Formula  Symmetry  Theory  Result
PdFe3B2  Fmm2, no. 42  SevenNet-l3i5 (machine-learned potential)  lowest q = 0 optical phonon frequency ν_opt (minus sign if imaginary) -236.9 cm^-1
HgGaNiCo  Pmmm, no. 47  r²SCAN+rVV10  electronic density of states near the Fermi level (within about 0.4 eV) 0.697 states/eV per atom